| Compound | Symmetry | Case | Method | Remark | Result |
|---|---|---|---|---|---|
| CaLaCuSe2S | Cmcm | electrons | HSE06+SOC | - | Seebeck coefficient (1e+18 cm⁻³ doping, 900 K) -594 μV K⁻¹; Seebeck coefficient (1e+19 cm⁻³ doping, 900 K) -397 μV K⁻¹; Seebeck coefficient (1e+20 cm⁻³ doping, 900 K) -207 μV K⁻¹; Seebeck coefficient (1e+21 cm⁻³ doping, 900 K) -66 μV K⁻¹ |
| Cd4Te3Se | P-43m, no. 215 | mobile electrons | HSE06+SOC | - | Seebeck coefficient (1e+18 cm⁻³ doping, 900 K) -353 μV K⁻¹; Seebeck coefficient (1e+19 cm⁻³ doping, 900 K) -172 μV K⁻¹ |
| Hg2SO4 | P2/c, no. 13 | mobile electrons | r2SCAN+SOC | - | Seebeck coefficient (1e+18 cm⁻³ doping, 900 K) -535 μV K⁻¹; Seebeck coefficient (1e+19 cm⁻³ doping, 900 K) -338 μV K⁻¹; Seebeck coefficient (1e+20 cm⁻³ doping, 900 K) -157 μV K⁻¹ |
| monoclinic Cu2SiS3 | - | mobile electrons | r2SCAN+SOC | - | Seebeck coefficient (1e+18 cm⁻³ doping, 900 K) -686 μV K⁻¹; Seebeck coefficient (1e+19 cm⁻³ doping, 900 K) -490 μV K⁻¹; Seebeck coefficient (1e+20 cm⁻³ doping, 900 K) -307 μV K⁻¹; Seebeck coefficient (1e+21 cm⁻³ doping, 900 K) -158 μV K⁻¹ |
| SrY2S4 | Pnma | holes | HSE06+SOC | - | Seebeck coefficient (1e+18 cm⁻³ doping, 900 K) 672 μV K⁻¹; Seebeck coefficient (1e+19 cm⁻³ doping, 900 K) 474 μV K⁻¹; Seebeck coefficient (1e+20 cm⁻³ doping, 900 K) 282 μV K⁻¹; Seebeck coefficient (1e+21 cm⁻³ doping, 900 K) 123 μV K⁻¹ |
| Ca4MgAl2Si3O14 | P1, no. 1 | holes | r2SCAN+SOC | The holes are so heavy that they may hop rather than move in bands, which the calculation assumes | Seebeck coefficient (1e+18 cm⁻³ doping, 900 K) 766 μV K⁻¹; Seebeck coefficient (1e+19 cm⁻³ doping, 900 K) 567 μV K⁻¹; Seebeck coefficient (1e+20 cm⁻³ doping, 900 K) 368 μV K⁻¹; Seebeck coefficient (1e+21 cm⁻³ doping, 900 K) 165 μV K⁻¹ |
| LuHCl | R-3m, no. 166 | holes | HSE06+SOC | - | Seebeck coefficient (1e+18 cm⁻³ doping, 900 K) -32 μV K⁻¹; Seebeck coefficient (1e+19 cm⁻³ doping, 900 K) -31 μV K⁻¹; Seebeck coefficient (1e+20 cm⁻³ doping, 900 K) -28 μV K⁻¹; Seebeck coefficient (1e+21 cm⁻³ doping, 900 K) 15 μV K⁻¹ |
| LiH2C5O4 | P-1, no. 2 | mobile electrons | r2SCAN+SOC | The electrons are so heavy that they may hop rather than move in bands, which the calculation assumes | Seebeck coefficient (1e+18 cm⁻³ doping, 900 K) -763 μV K⁻¹; Seebeck coefficient (1e+19 cm⁻³ doping, 900 K) -564 μV K⁻¹; Seebeck coefficient (1e+20 cm⁻³ doping, 900 K) -365 μV K⁻¹; Seebeck coefficient (1e+21 cm⁻³ doping, 900 K) -157 μV K⁻¹ |
| PbFCl-type NdSeF | - | mobile electrons | r2SCAN+SOC | - | Seebeck coefficient (1e+18 cm⁻³ doping, 900 K) -532 μV K⁻¹; Seebeck coefficient (1e+19 cm⁻³ doping, 900 K) -337 μV K⁻¹; Seebeck coefficient (1e+20 cm⁻³ doping, 900 K) -155 μV K⁻¹ |
| SnS | Cmc21, no. 36 | holes | r2SCAN+SOC | - | Seebeck coefficient (1e+18 cm⁻³ doping, 900 K) 628 μV K⁻¹; Seebeck coefficient (1e+19 cm⁻³ doping, 900 K) 440 μV K⁻¹; Seebeck coefficient (1e+20 cm⁻³ doping, 900 K) 258 μV K⁻¹; Seebeck coefficient (1e+21 cm⁻³ doping, 900 K) 132 μV K⁻¹ |
| CsAlCl4 | Pnma, no. 62 | mobile electrons | HSE06+SOC | - | Seebeck coefficient (1e+18 cm⁻³ doping, 900 K) -526 μV K⁻¹; Seebeck coefficient (1e+19 cm⁻³ doping, 900 K) -330 μV K⁻¹; Seebeck coefficient (1e+20 cm⁻³ doping, 900 K) -150 μV K⁻¹ |
| Ba4RhSbO8 | Cmmm, no. 65 | holes | HSE06+SOC | - | Seebeck coefficient (1e+18 cm⁻³ doping, 900 K) 784 μV K⁻¹; Seebeck coefficient (1e+19 cm⁻³ doping, 900 K) 586 μV K⁻¹; Seebeck coefficient (1e+20 cm⁻³ doping, 900 K) 388 μV K⁻¹; Seebeck coefficient (1e+21 cm⁻³ doping, 900 K) 194 μV K⁻¹ |
| Ca6HfO8 | Fm-3m, no. 225 | mobile electrons | HSE06+SOC | - | Seebeck coefficient (1e+18 cm⁻³ doping, 900 K) -697 μV K⁻¹; Seebeck coefficient (1e+19 cm⁻³ doping, 900 K) -499 μV K⁻¹; Seebeck coefficient (1e+20 cm⁻³ doping, 900 K) -304 μV K⁻¹; Seebeck coefficient (1e+21 cm⁻³ doping, 900 K) -130 μV K⁻¹ |
| SrV2O2F8 | C2/m, no. 12 | mobile electrons | r2SCAN+SOC | The electrons are so heavy that they may hop rather than move in bands, which the calculation assumes | Seebeck coefficient (1e+18 cm⁻³ doping, 900 K) -849 μV K⁻¹; Seebeck coefficient (1e+19 cm⁻³ doping, 900 K) -651 μV K⁻¹; Seebeck coefficient (1e+20 cm⁻³ doping, 900 K) -452 μV K⁻¹; Seebeck coefficient (1e+21 cm⁻³ doping, 900 K) -251 μV K⁻¹ |
| La2BiInO7 | Imma, no. 74 | mobile electrons | HSE06+SOC | - | Seebeck coefficient (1e+18 cm⁻³ doping, 900 K) -532 μV K⁻¹; Seebeck coefficient (1e+19 cm⁻³ doping, 900 K) -335 μV K⁻¹; Seebeck coefficient (1e+20 cm⁻³ doping, 900 K) -155 μV K⁻¹ |
| SrIn2P2 | P63/mmc | electrons | HSE06+SOC | - | Seebeck coefficient (1e+18 cm⁻³ doping, 900 K) -594 μV K⁻¹; Seebeck coefficient (1e+19 cm⁻³ doping, 900 K) -411 μV K⁻¹; Seebeck coefficient (1e+20 cm⁻³ doping, 900 K) -268 μV K⁻¹; Seebeck coefficient (1e+21 cm⁻³ doping, 900 K) -128 μV K⁻¹ |
| Ag3SbS4 | Pmn21, no. 31 | mobile electrons | r2SCAN+SOC | The undoped crystal's own electrons and holes change the coefficient by 10 μV/K or more up to 10¹⁸ per cm³ at 900 K, and the second set's often at heavier doping and lower temperature too. Those values hang on the gap, and on giving electrons and holes the same relaxation time. r2SCAN usually makes a gap too narrow. HSE06 gives these bands a gap of 1.20 eV | Seebeck coefficient (1e+18 cm⁻³ doping, 900 K) -251 μV K⁻¹; Seebeck coefficient (1e+19 cm⁻³ doping, 900 K) -209 μV K⁻¹; Seebeck coefficient (1e+20 cm⁻³ doping, 900 K) -88 μV K⁻¹ |
| AgAuP3 | C2/m, no. 12 | mobile electrons | r2SCAN+SOC | The undoped crystal's own electrons and holes change the coefficient by 10 μV/K or more up to 10¹⁸ per cm³ at 300 K, up to 10¹⁹ at 600 K and up to 10¹⁹ at 900 K, and the second set's often at heavier doping and lower temperature too. Those values hang on the gap, and on giving electrons and holes the same relaxation time. r2SCAN usually makes a gap too narrow. HSE06 gives these bands a gap of 0.56 eV | Seebeck coefficient (1e+18 cm⁻³ doping, 900 K) -93 μV K⁻¹; Seebeck coefficient (1e+19 cm⁻³ doping, 900 K) -155 μV K⁻¹; Seebeck coefficient (1e+20 cm⁻³ doping, 900 K) -150 μV K⁻¹ |
| BaLa2MgO5 | Immm, no. 71 | holes | r2SCAN+SOC | - | Seebeck coefficient (1e+18 cm⁻³ doping, 900 K) 830 μV K⁻¹; Seebeck coefficient (1e+19 cm⁻³ doping, 900 K) 632 μV K⁻¹; Seebeck coefficient (1e+20 cm⁻³ doping, 900 K) 433 μV K⁻¹; Seebeck coefficient (1e+21 cm⁻³ doping, 900 K) 236 μV K⁻¹ |
| Li3AlN2 | Ia-3 | holes | r2SCAN+SOC | - | Seebeck coefficient (1e+18 cm⁻³ doping, 900 K) 839 μV K⁻¹; Seebeck coefficient (1e+19 cm⁻³ doping, 900 K) 641 μV K⁻¹; Seebeck coefficient (1e+20 cm⁻³ doping, 900 K) 443 μV K⁻¹; Seebeck coefficient (1e+21 cm⁻³ doping, 900 K) 245 μV K⁻¹ |
| CaIn2P2 | P63/mmc, no. 194 | holes | r2SCAN+SOC | The undoped crystal's own electrons and holes change the coefficient by 10 μV/K or more up to 10¹⁸ per cm³ at 900 K, and the second set's often at heavier doping and lower temperature too. Those values hang on the gap, and on giving electrons and holes the same relaxation time. r2SCAN usually makes a gap too narrow. HSE06 gives these bands a gap of 1.12 eV | Seebeck coefficient (1e+18 cm⁻³ doping, 900 K) 445 μV K⁻¹; Seebeck coefficient (1e+19 cm⁻³ doping, 900 K) 304 μV K⁻¹; Seebeck coefficient (1e+20 cm⁻³ doping, 900 K) 128 μV K⁻¹ |
| SbSe | Imm2 | holes | HSE06+SOC | - | Seebeck coefficient (1e+18 cm⁻³ doping, 900 K) -4 μV K⁻¹; Seebeck coefficient (1e+19 cm⁻³ doping, 900 K) 17 μV K⁻¹; Seebeck coefficient (1e+20 cm⁻³ doping, 900 K) 128 μV K⁻¹; Seebeck coefficient (1e+21 cm⁻³ doping, 900 K) 87 μV K⁻¹ |
| Ga2GeO5 | Pnnm, no. 58 | holes | HSE06+SOC | The holes are so heavy that they may hop rather than move in bands, which the calculation assumes | Seebeck coefficient (1e+18 cm⁻³ doping, 900 K) 842 μV K⁻¹; Seebeck coefficient (1e+19 cm⁻³ doping, 900 K) 644 μV K⁻¹; Seebeck coefficient (1e+20 cm⁻³ doping, 900 K) 446 μV K⁻¹; Seebeck coefficient (1e+21 cm⁻³ doping, 900 K) 248 μV K⁻¹ |
| Ca2InAlS5 | Cmc21, no. 36 | mobile electrons | r2SCAN+SOC | - | Seebeck coefficient (1e+18 cm⁻³ doping, 900 K) -693 μV K⁻¹; Seebeck coefficient (1e+19 cm⁻³ doping, 900 K) -494 μV K⁻¹; Seebeck coefficient (1e+20 cm⁻³ doping, 900 K) -298 μV K⁻¹; Seebeck coefficient (1e+21 cm⁻³ doping, 900 K) -118 μV K⁻¹ |